compound & symmetry & functional & remark & result \\
\hline
V-Cu-Ag compound V10CuAg & C2/m & LDA & - & density of states within about 0.4 eV of the Fermi energy 1.119 states/eV per atom \\
K1 Sc1 Se1 Te1 & R3m & PBEsol & - & harmonic average of the effective mass of holes over crystal directions 0.297 m_e; G_H 23.40 GPa; E_VRH 58.27 GPa; stiffness matrix element C11 72.97 GPa; stiffness matrix element C12 20.53 GPa \\
indium aluminum gallium antimonide (In3Al2GaSb6) & P31m & PBEsol+D3 & doubtful: it includes the strain energy of another functional's geometry & mixing energy relative to InGaSb2 and InAlSb2 in the P3m1 structure 1.503 meV atom⁻¹ \\
Ti3GaN & P4/mbm & HSE06 & - & computed band gap 0.00 eV \\